Calculated properties

Task: estimate the r²SCAN result for Ta2Pd9Zn (P4/mmm).
Answer: states at the Fermi level 0.18 per eV per atom

Task: estimate the r²SCAN result for Mn5Fe (C2/m).
Answer: volume 13.4 Å³/atom

Q: What does r²SCAN give for CuCdF5 (P-1)?
A: The energy above hull is 18 meV/atom, the cohesive energy is 3.34 eV/atom and the density is 4.90 g/cm³.

Q: What does r²SCAN give for RaGdSi4N7 (P63mc)?
A: The electron mass (in the ab plane) is 0.43 m_e and the electron mass (along c) is 0.65 m_e.

Q: What does r²SCAN+U give for CrV(PO4)2F2 (P-1)?
A: The electrons per atom (filled shells, O 2p) is 4.9, the band centre from the valence band top (filled shells, O 2p) is -3.78 eV, the electrons per atom (filled shells, F 2p) is 5.5 and the band centre from the valence band top (filled shells, F 2p) is -5.10 eV.

Q: What does r²SCAN shifted to the HSE06 gap give for Fr6BaF8 (Fm-3m)?
A: The refractive index at long wavelengths is 1.52, the electronic permittivity is 2.31, the refractive index at 589 nm is 1.53, the Abbe number is 71, the onset of direct absorption at 1 per μm is 6.77 eV and the computed onset above band gap is 0.48 eV.

Q: What does HSE06 give for BaNi2AsP (I4mm)?
A: The computed band gap is 0.00 eV.

Task: estimate the r²SCAN+rVV10 result for antiperovskite Sr3PN (Pm-3m).
Answer: gap slope with pressure -45.2 meV/GPa, computed gap slope with log volume 2.50 eV, computed least direct gap slope with log volume 2.50 eV and hydrostatic bulk modulus 55.4 GPa